{"formula": "cuprite (copper(I) oxide)", "case": "Pt_i", "xc": "r²SCAN", "Q_Bader(Pt), q = 0 [e]": 0.01}